Simulation summary

We ran r²SCAN on the (100) surface of NiSi (space group Pmmn) (4.4 Å film) and found that its near-Fermi-level density of states (DOS, window half-width ≈ 0.2 eV) is 0.317 states/eV per atom.